We ran HSE06 on a neutral vacant Te site (Va_Te) (site 2 of 3) in tetragonal Zn5HgTe6 (P-4m2, no. 115) (supercell size: 24 atoms) and found that its calculated widest gap near the Fermi level is 1.619 eV and its calculated gap between filled and empty levels is 1.619 eV.
When AgAlS2 (Pna21) is calculated with optB88-vdW, the calculated widest gap near the Fermi level is 2.142 eV and the calculated gap between filled and empty levels is 2.142 eV. Measurements on AgAlS2 (chalcopyrite, I-42d) find a band gap of 3.13 eV.